compound	symmetry	theory	result
hexagonal ZrPtGe	P-6m2, no. 187	r²SCAN	ΔEf -0.70 eV atom⁻¹
monoclinic Zr3H5 (0 0 1) surface	C2/m, no. 12	r²SCAN	E_vac − EF 3.61 eV